DFT results

Q: What does r2SCAN+rVV10 give for NiCp2 adsorbed on hydroxylated anatase TiO2(001), with 4.7 terminal OH per nm² (non-dissociative adsorption, θ = 0.78 nm⁻²) (remark: the gap nearly closes, so it's sensitive to the cell and method; the real surface's reconstruction is left out)?
A: The shortest nonbonded distance from H of the adsorbed species to Ti of the substrate surface is 3.19 angstrom and the largest change in Ni-C bond length on adsorption is -0.028 angstrom.